Calculated properties

Formula	Method	Remark	Distance to the nearest Co atom (at the step's foot) [Å]	Bader charge (at the step's foot) [e]	Magnitude of its Hirshfeld spin moment (at the step's foot) [μB]
single Hf adatom at a close-packed step of fcc Co(100)	RPBE	the adatom is metastable, as it's lower once it enters or rearranges the surface	2.51	1.10	0.62